formula, theory, remark, result
gas-phase reaction NbH3Cp2 → NbH3Cp + Cp, rev-vdW-DF2//PBE0-D3(BJ), not checked against measurements, Δ_rH(298 K) 460.6 kJ mol⁻¹
gas-phase dissociative ionization e⁻ + GeCl3(NEtMe) → GeCl2(NEtMe) + Cl⁺ + 2 e⁻, r2SCAN-D4//ωB97X-D3(BJ), not checked against measurements, "E_th (thermochemical, 0 K) 16.64 eV"